First-principles data

| Crystal | Symmetry | Functional | Average volume per atom [Å^3/atom] |
|---|---|---|---|
| trigonal Sn₂Ge₅Si₅ | P3m1 | PET-OMat-S (machine-learned potential) | 24 |